formula  case  theory  remark  result
melt-quenched amorphous Hf27.7La9.1Al2.8O34.4N26  -  r2SCAN+rVV10  a learned potential made the glass  Cahill-Pohl minimum thermal conductivity at 300 K 0.83 W/(m K); Cahill-Pohl minimum thermal conductivity at high temperature 0.91 W/(m K); longitudinal speed of sound 4.65 km/s; transverse speed of sound 2.42 km/s
melt-quenched amorphous Nb18Ga14.8O67.2  -  r2SCAN+rVV10  a learned potential made the glass  density 4.290 g/cm³; Young's modulus 67.234 GPa; mean coordination of the cations 5.031; mean bond length 1.923 Å; formation energy -2.510 eV/atom
melt-quenched amorphous Zr23.1Sr15.4O61.5  -  r2SCAN+rVV10  a learned potential made the glass  electronic dielectric constant 3.90; static dielectric constant 20.3
amorphous Si85Ti10Sc5 oxide  -  r2SCAN  a learned potential made the glass  formation energy -2.970 eV/atom
melt-quenched amorphous germanium-silicon-antimony-tellurium-sulfur (28 at.% Ge, 17 at.% Si, 8 at.% Sb, 17.9 at.% Te and 29.1 at.% S)  -  a learned potential  -  density 3.663 g/cm³; number density 32.928 atoms/nm³; mean coordination 3.030
melt-quenched amorphous Hf16.7Zr10.5Ba9.1O63.6  -  r2SCAN+rVV10  a learned potential made the glass; this method failed its lab check; its conductivities tend to be low  Allen-Feldman thermal conductivity at 300 K 0.653 W/(m K); thermal diffusivity at 300 K 0.301 mm²/s
amorphous Zr21Si10Te69 oxide  -  r2SCAN+rVV10  a learned potential made the glass  mean Born charge (O) -2.17 e; mean Born charge (Si) 3.82 e; mean Born charge (Te) 4.07 e; mean Born charge (Zr) 5.45 e
melt-quenched amorphous Si29.8B7.5O46.4N16.3  -  r2SCAN+rVV10  a learned potential made the glass; the cells have voids  electronic dielectric constant 2.50; static dielectric constant 4.44
melt-quenched amorphous In20.6Sn9.6Si6.6O63.2  -  r2SCAN+rVV10  a learned potential made the glass; this method failed its lab check; its conductivities tend to be low  Allen-Feldman thermal conductivity (600 K) 0.791 W/(m K)
melt-quenched amorphous Hf18.6Sr8.5Al7.8Ba3.9O61.2  -  r2SCAN+rVV10  a learned potential made the glass  Cahill-Pohl minimum thermal conductivity at 300 K 0.77 W/(m K); Cahill-Pohl minimum thermal conductivity at high temperature 0.84 W/(m K); longitudinal speed of sound 4.40 km/s; transverse speed of sound 2.29 km/s
melt-quenched amorphous Si17.5Al9Zn8.2Ba4.3O61  -  r2SCAN+rVV10  a learned potential made the glass  electronic dielectric constant 2.63; static dielectric constant 7.66
amorphous Al47Y26Si14B13 oxynitride with 32% N  -  r2SCAN+rVV10  a learned potential made the glass  electronic dielectric constant 3.53; static dielectric constant 11.4
melt-quenched amorphous boron-carbon-nitrogen (18 at.% B, 65 at.% C and 17 at.% N, mass density 2.546 g cm⁻³)  -  r2SCAN+rVV10  a learned potential made the glass  harmonic heat capacity (500 K) 1.29 J/(g K); harmonic heat capacity (600 K) 1.45 J/(g K)
amorphous Si87Ge13 oxide  -  r2SCAN+rVV10  a learned potential made the glass; the cells have voids; this method failed its lab check; its conductivities tend to be low  Allen-Feldman thermal conductivity (600 K) 1.02 W/(m K)
melt-quenched amorphous antimony-tellurium-sulfur (13 at.% Sb, 49 at.% Te and 38 at.% S)  -  r2SCAN+rVV10  a learned potential made the glass  harmonic heat capacity (500 K) 0.270 J/(g K); harmonic heat capacity (600 K) 0.272 J/(g K)
amorphous Al71Na29 oxide  -  r2SCAN+rVV10  a learned potential made the glass  density 2.75 g/cm³
melt-quenched amorphous HfO2  C at an interstitial site  HSE06  this method failed its lab check; a learned potential made the glass  standard deviation over sites of the transition level above valence band (+4/+2) 0.20 eV; standard deviation over sites of the transition level above valence band (+2/0) 0.35 eV; standard deviation over sites of the transition level above valence band (0/-2) 0.17 eV; standard deviation over sites of the transition level above valence band (-2/-4) 0.50 eV; standard deviation over sites of the transition level above valence band (+2/-2) 0.18 eV; standard deviation over sites of the transition level above valence band (+2/-4) 0.13 eV
melt-quenched amorphous Al24.6Sr12.9Si4.2O58.2  -  r2SCAN+rVV10  a learned potential made the glass  harmonic heat capacity (500 K) 0.744 J/(g K); harmonic heat capacity (600 K) 0.778 J/(g K)
melt-quenched amorphous Al17.1Si13.4Ba11.3O47.1N11.1  -  r2SCAN+rVV10  a learned potential made the glass  harmonic heat capacity (500 K) 0.633 J/(g K); harmonic heat capacity (600 K) 0.665 J/(g K)
melt-quenched amorphous indium-silver-tellurium-selenium (11 at.% In, 7 at.% Ag, 30 at.% Te and 52 at.% Se)  -  r2SCAN+rVV10  a learned potential made the glass; this method failed its lab check; its conductivities tend to be low  Allen-Feldman thermal conductivity (100 K) 0.146 W/(m K); Allen-Feldman thermal conductivity (150 K) 0.153 W/(m K); Allen-Feldman thermal conductivity (200 K) 0.155 W/(m K); Allen-Feldman thermal conductivity (250 K) 0.156 W/(m K); Allen-Feldman thermal conductivity (400 K) 0.158 W/(m K); Allen-Feldman thermal conductivity (500 K) 0.158 W/(m K)
amorphous cobalt-tantalum-silicon (67 at.% Co, 18 at.% Ta and 15 at.% Si)  -  r2SCAN  a learned potential made the glass; some cells are partly ordered  density 10.5 g/cm³
melt-quenched amorphous Si30.7B5.8O50.1N13.3  -  r2SCAN+rVV10  a learned potential made the glass  density 2.285 g/cm³; Young's modulus 80.578 GPa; mean coordination of the cations 3.781; mean bond length 1.622 Å; formation energy -2.416 eV/atom
melt-quenched amorphous In20.4Ge7.6W6.6O65.5  -  r2SCAN with HSE06's shift  a learned potential made the glass  theoretical Tauc gap 3.476 eV; refractive index at 633 nm 1.997
amorphous TiO2  Nb on Ti's site  HSE06  this method missed its lab check; a learned potential made the glass; only 3 of 6 sites gave a value  standard deviation over sites of the vertical level above valence band (charge 0 to +1) 0.22 eV